At the DFT-HSE06 level, monoclinic AgCr(SO4)2 in C2/m shows an ε_inf of 3.00, an index of refraction (n) of 1.73, a birefringence δ of 0.054, a normal-incidence reflectivity from ε∞ of 0.072 and an electronic polarizability αe of 14.3 Å³ per formula unit. According to r²SCAN and r²SCAN+rVV10, monoclinic LaSiTe3 in P21/c has an ε_inf of 9.36, an ionic permittivity of 6.04, an index of refraction (n) of 3.06, a birefringence δ of 0.055, a normal-incidence reflectivity from ε∞ of 0.257 and an electronic polarizability αe of 28.2 Å³ per formula unit. According to r²SCAN and HSE06, rhombohedral In6IrO12 in R-3 has an ε_inf of 5.62, an ionic permittivity of 18.2, an index of refraction (n) of 2.37, a birefringence δ of 0.150, a normal-incidence reflectivity from ε∞ of 0.165 and an electronic polarizability αe of 33.7 Å³ per formula unit. According to DFT-HSE06, tetragonal BaLa2ZnO5 in I4/mcm has an ε_inf of 4.16, an index of refraction (n) of 2.04, a birefringence δ of 0.023, a normal-incidence reflectivity from ε∞ of 0.117 and an electronic polarizability αe of 16.9 Å³ per formula unit. At the DFT-HSE06 level, orthorhombic Rb2AgVS4 in Fddd shows an ε_inf of 4.11, an index of refraction (n) of 2.03, a birefringence δ of 0.319, a normal-incidence reflectivity from ε∞ of 0.115 and an electronic polarizability αe of 26.7 Å³ per formula unit. According to r²SCAN and HSE06, Ca2InRuO6 in C2/m has an ε_inf of 5.06, an ionic permittivity of 21.2, an index of refraction (n) of 2.25, a birefringence δ of 0.044, a normal-incidence reflectivity from ε∞ of 0.148 and an electronic polarizability αe of 16.9 Å³ per formula unit. According to DFT-r2SCAN, Zr5Ti7O24 in P2 has an ε_inf of 5.72, an ionic permittivity of 56.1, an index of refraction (n) of 2.39, a birefringence δ of 0.198, a normal-incidence reflectivity from ε∞ of 0.168 and an electronic polarizability αe of 57.6 Å³ per formula unit. According to DFT-r2SCAN, monoclinic GaSi3C3N in Pm has an ε_inf of 6.26, an ionic permittivity of 3.90, an index of refraction (n) of 2.50, a birefringence δ of 0.060, a normal-incidence reflectivity from ε∞ of 0.184 and an electronic polarizability αe of 12.8 Å³ per formula unit. According to DFT-HSE06, Sr2CaSe3 in P-3m1 has an ε_inf of 4.78, an index of refraction (n) of 2.19, a birefringence δ of 0.002, a normal-incidence reflectivity from ε∞ of 0.138 and an electronic polarizability αe of 23.0 Å³ per formula unit. At the DFT-HSE06 level, Cs2Sn(IO3)6 in R-3 shows an ε_inf of 3.43, an index of refraction (n) of 1.85, a birefringence δ of 0.027, a normal-incidence reflectivity from ε∞ of 0.089 and an electronic polarizability αe of 50.5 Å³ per formula unit. According to DFT-HSE06, orthorhombic TeS in P212121 has an ε_inf of 7.67, an index of refraction (n) of 2.77, a birefringence δ of 0.654, a normal-incidence reflectivity from ε∞ of 0.220 and an electronic polarizability αe of 10.6 Å³ per formula unit. According to r²SCAN and r²SCAN+rVV10, monoclinic RhBr3 in C2/m has an ε_inf of 6.18, an ionic permittivity of 0.56, an index of refraction (n) of 2.49, a birefringence δ of 0.458, a normal-incidence reflectivity from ε∞ of 0.182 and an electronic polarizability αe of 15.6 Å³ per formula unit.